Q: What does r²SCAN, quasi-harmonic to first order give for Na2Sr2PbO5 [P-1, No. 2]?
A: The αV/3 at 300 K (r2SCAN) is 14.9 ppm/°C, the r2SCAN average linear TEC in the range 300–1000 K is 16.2 ppm/°C, the r2SCAN Grüneisen parameter γ at 300 K is 1.40 and the isochoric temperature derivative of pressure at 300 K from r2SCAN is 3.39 MPa/K.

Q: What does r²SCAN, quasi-harmonic to first order give for monoclinic AlNbO4?
A: The αV/3 at 300 K (r2SCAN) is 3.6 ppm/°C, the r2SCAN average linear TEC in the range 300–1000 K is 5.0 ppm/°C and the r2SCAN Grüneisen parameter γ at 300 K is 0.82.

Q: What does r²SCAN+rVV10, quasi-harmonic to first order give for KLiTe [P4/nmm, No. 129]?
A: The αV/3 at 300 K (r2SCAN) is 27.6 ppm/°C, the average Grüneisen parameter at 300 K from dispersion-corrected r2SCAN is 1.36 and the isochoric temperature derivative of pressure at 300 K from r2SCAN is 1.78 MPa/K.

Q: What does r²SCAN, quasi-harmonic to first order give for Ta4Ni4GeSi3 [Pm]?
A: The αV/3 at 300 K (r2SCAN) is 7.4 ppm/°C, the r2SCAN average linear TEC in the range 300–1000 K is 8.1 ppm/°C, the r2SCAN Grüneisen parameter γ at 300 K is 1.82 and the isochoric temperature derivative of pressure at 300 K from r2SCAN is 5.08 MPa/K.

Q: What does r²SCAN, quasi-harmonic to first order give for Na2AgP [Cmcm, No. 63]?
A: The αV/3 at 300 K (r2SCAN) is 27.0 ppm/°C and the r2SCAN Grüneisen parameter γ at 300 K is 1.49.

In experiments on ZnS (F-43m), the linear thermal expansion coefficient is 6.8 10⁻⁶/K (sphalerite) and the Grüneisen parameter is -0.14 (zincblende, low-temperature limit, from thermal expansion).
Task: estimate the r²SCAN, quasi-harmonic to first order result for zinc-blende ZnS [F-43m, No. 216].
Answer: αV/3 at 300 K (r2SCAN) 7.2 ppm/°C, r2SCAN average linear TEC in the range 300–1000 K 8.1 ppm/°C, r2SCAN Grüneisen parameter γ at 300 K 0.88 and isochoric temperature derivative of pressure at 300 K from r2SCAN 1.67 MPa/K

Task: estimate the r²SCAN, quasi-harmonic to first order result for Pa2Os3Al9 [Cmcm, No. 63].
Answer: αV/3 at 300 K (r2SCAN) 7.8 ppm/°C, r2SCAN average linear TEC in the range 300–1000 K 8.5 ppm/°C, r2SCAN Grüneisen parameter γ at 300 K 1.62 and isochoric temperature derivative of pressure at 300 K from r2SCAN 3.60 MPa/K

Q: What does r²SCAN, quasi-harmonic to first order give for HoPdPb [P-62m, No. 189]?
A: The αV/3 at 300 K (r2SCAN) is 13.8 ppm/°C, the r2SCAN average linear TEC in the range 300–1000 K is 14.2 ppm/°C, the r2SCAN Grüneisen parameter γ at 300 K is 2.09 and the isochoric temperature derivative of pressure at 300 K from r2SCAN is 3.84 MPa/K.

Task: estimate the r²SCAN, quasi-harmonic to first order result for Ag2GeO3 [P212121].
Answer: αV/3 at 300 K (r2SCAN) 10.0 ppm/°C, r2SCAN Grüneisen parameter γ at 300 K 1.09, isochoric temperature derivative of pressure at 300 K from r2SCAN 2.55 MPa/K, coefficient of thermal expansion αa in the a direction at 300 K calculated with r2SCAN 6.2 ppm/°C, αb (300 K, r2SCAN) 26.2 ppm/°C and thermal expansion coefficient along the c axis at 300 K calculated with r2SCAN -2.3 ppm/°C

Task: estimate the r²SCAN, quasi-harmonic to first order result for CsKMg2F6 [Fm-3m, No. 225].
Answer: αV/3 at 300 K (r2SCAN) 19.5 ppm/°C, r2SCAN Grüneisen parameter γ at 300 K 1.59 and isochoric temperature derivative of pressure at 300 K from r2SCAN 4.19 MPa/K

Q: What does r²SCAN+rVV10, quasi-harmonic to first order give for Na2ZnSnS4 [I-42m, No. 121]?
A: The αV/3 at 300 K (r2SCAN) is 29.1 ppm/°C and the r2SCAN Grüneisen parameter γ at 300 K is 1.64.

Task: estimate the r²SCAN, quasi-harmonic to first order result for Tm2Ir9B6 [P6/mmm].
Answer: αV/3 at 300 K (r2SCAN) 6.3 ppm/°C, r2SCAN average linear TEC in the range 300–1000 K 7.2 ppm/°C, r2SCAN Grüneisen parameter γ at 300 K 1.93 and isochoric temperature derivative of pressure at 300 K from r2SCAN 4.84 MPa/K

Q: What does r²SCAN, quasi-harmonic to first order give for BaGeF6 [R-3m, No. 166]?
A: The αV/3 at 300 K (r2SCAN) is 19.8 ppm/°C and the r2SCAN Grüneisen parameter γ at 300 K is 1.39.

Task: estimate the r²SCAN, quasi-harmonic to first order result for Th3Si2 [P4/mbm, No. 127].
Answer: αV/3 at 300 K (r2SCAN) 8.0 ppm/°C, r2SCAN average linear TEC in the range 300–1000 K 8.6 ppm/°C and r2SCAN Grüneisen parameter γ at 300 K 1.41

Task: estimate the r²SCAN, quasi-harmonic to first order result for LaRhSi3 [I4mm, No. 107].
Answer: αV/3 at 300 K (r2SCAN) 9.6 ppm/°C, r2SCAN average linear TEC in the range 300–1000 K 10.4 ppm/°C, r2SCAN Grüneisen parameter γ at 300 K 1.65 and isochoric temperature derivative of pressure at 300 K from r2SCAN 3.45 MPa/K

Q: What does r²SCAN, quasi-harmonic to first order give for inverse Heusler Fe2CoSi?
A: The αV/3 at 300 K (r2SCAN) is 10.9 ppm/°C, the r2SCAN average linear TEC in the range 300–1000 K is 12.4 ppm/°C, the r2SCAN Grüneisen parameter γ at 300 K is 2.01 and the isochoric temperature derivative of pressure at 300 K from r2SCAN is 6.84 MPa/K.